Computed values

monoclinic PtPd2NiSi4 [Pm], +2% biaxial strain parallel to (010); BLYP; calculated energy band gap: 0.0 eV
monoclinic ordered W0.5Mo0.5Se1.75Te0.25 [Pm], -0.75% biaxial strain parallel to (100); rev-vdW-DF2; calculated energy band gap: 0.9 eV
cubic RbCdF3 [Pm-3m], in the unit cell of KCdF3; PBEsol; calculated energy band gap: 3.0 eV
orthorhombic BaSrZrPbO6 [Pmm2], in the unit cell of BaSrTiPbO6; PBEsol; calculated energy band gap: 2.2 eV
YScSi2O7 [C2], +2% biaxial strain in the (010) plane; PBE; calculated energy band gap: 4.7 eV
orthorhombic HfGeSi2O8 [Pmmm], +3.6% axial strain in the [100] direction; GLLB-SC; calculated energy band gap: 3.8 eV
monoclinic ordered In0.25Al0.75P [Pm], under 1 GPa pressure; HSE06@PBE; calculated energy band gap: 2.3 eV
WV3O8 [Pmmm], +4.5% shear strain between [010] and [001]; PBE; calculated energy band gap: 0.0 eV